Compound  Symmetry  Functional  Result
tetragonal CoPTa4  I422  r²SCAN  reflectance (450 nm) 53 %; reflectance (550 nm) 52 %; reflectance (633 nm) 54 %; reflectance (650 nm) 55 %
monoclinic CrMo2Se4Te2  Pc  r2SCAN+rVV10  sizes of spin moments (with spin-orbit coupling, Cr) 2.84 μB